| Compound | Case | Theory | Remark | Closest Si(ads)–Rh(surf) contact [angstrom] | Closest H(ads)–Rh(surf) contact [angstrom] | Largest Si-H bond length inside the adsorbate [angstrom] |
|---|---|---|---|---|---|---|
| SiH3 adsorbed on Rh(111) precovered with 2.5 Me-amd per nm² | 1.57 nm² cell, Me-amd: N,N'-dimethylacetamidinate | rev-vdW-DF2 | a bond is so stretched that an adsorbate may be little more than its pieces | 2.26 | 1.62 | 1.79 |